DFT results

Q: What does r²SCAN give for the Pd6Fe (1 1 0) surface (space group C2/m, #12)?
A: The surface energy is 1.91 J m-2.

Q: What does r²SCAN give for the Rh2Zr4B11 (0001) surface (space group R-3m, #166)?
A: The surface energy is 2.15 J m-2.

Task: estimate the PBEsol result for the B2 ReTi (2 2 1) surface.
Answer: surface energy 3.26 J m-2

Q: What does r²SCAN give for the GaBe2GeSiN5 (1 0 0) surface (space group P2_1, #4)?
A: The surface energy is 2.00 J m-2.

Q: What does r²SCAN give for the Cu7La6Sb8 (40-41) surface (space group R3, #146)?
A: The surface energy is 0.93 J m-2.

Q: What does r²SCAN give for the Hf2Sb (0 1 0) surface (space group Pnnm, #58)?
A: The surface energy is 1.61 J m-2.

Task: estimate the r2SCAN+rVV10 result for the ZnCdCuTe3 (3 1 2) surface (space group Cm, #8).
Answer: surface energy 0.47 J m-2

Q: What does r2SCAN+rVV10 give for the (101) surface of BaAg2GeS4 (space group I222)?
A: The surface energy is 0.62 J m-2.